Crystal & Space group & System & Functional & Remark & Result \\
\hline
standard-density a-SiO₂ network prepared by the bond-switch technique & - & reaction Si-O + NH3 → Si-NH2 + H-O of one molecule with one Si-O bond, at one 1.61 Å bond picked as typical, with the attacked Si bonded to 4 O, and the leaving O to 2 Si at an angle of 146° to the bond, before the molecule comes & r2SCAN+rVV10 & the glass is a bond-switching model & Bader charge of the attacked Si 3.27 e; Bader charge of the leaving O -1.63 e \\
bare Mo(110) & - & reaction Mo(CO)6 → Mo(CO)5* + CO* (dissociative adsorption), 1.12 nm² cell & r2SCAN+rVV10 & the saddle covers only a later part of the step & Mo-C distance at the transition state (a bond that the reaction breaks) 2.81 Å; lower bound on the transition state's imaginary frequency 102 cm-1 \\
HCOOH on a Si(100)-(2×1) slab whose dimer atoms each carry one Cl & - & coverage 0.85 per nm², intact & r2SCAN+rVV10 & not checked against measurements; at best metastable, as a reacted form is lower in r2SCAN+rVV10 & adsorption energy (negative if bound) -0.24 eV \\
amorphous HfO2 with 6.7 OH per nm² & - & reaction Hf(NMe2)4 → HfC8H24N4(H)* (in which the surface's O-H bond parts, with what it took from the surface in brackets; Hf(NMe2)4 = tetrakis(dimethylamido)hafnium) at a full inhibitor layer of butylphosphonic acid (bound by BuPO3H2 + OH* → PC4H10O3* + H2O; 3.3 per nm²), 1.19 nm² cell & rev-vdW-DF2//r2SCAN+rVV10 & not checked against measurements; a product has no bond to the surface, and might desorb; one patch of a glass that a learned potential made & reaction energy (from the separated reactants to the adsorbed products) 0.35 eV \\
a-InGaZnO₄ at a low density of 5.53 g/cm³ & - & O atom (bonded to 3 In and 1 Zn at 1.93 to 2.47 Å), defect-free, quenched sample 6 & r2SCAN with semicore states & such values missed their lab check; a learned potential made the glass; the sign means little, as η is near 1 & quadrupole coupling C_Q of ¹⁷O 1.95 MHz \\
reaction Ru(acac)2(CO)2* → Ru(acac)(CO)2* + acac* on Ru(0001) & - & acac: acetylacetonate & optB88-vdW//rev-vdW-DF2 & the same calculation in rev-vdW-DF2 missed its lab check; DFT didn't follow the whole path & activation barrier from the adsorbed reactant 0.62 eV; energy of the transition state relative to the gas-phase reactant -2.14 eV \\
monoclinic ZrO₂ & P2₁/c, #14 & oxygen divacancy (V_O–V_O), in its lowest form at each charge & DD-r2SCAN & not checked against measurements & relaxation volume (charge +1, Fermi level at the valence band top) -3.2 Å³; relaxation volume (charge +1, Fermi level at the conduction band bottom) -2.9 Å³ \\
F-transfer step from adsorbed CF₂C(O)CCO to the Cu(111) surface, CF₂C(O)CCO* → CFC(O)CCO* + F* & - & - & rev-vdW-DF2 & this method missed its lab check & activation barrier from the adsorbed reactant 0.58 eV \\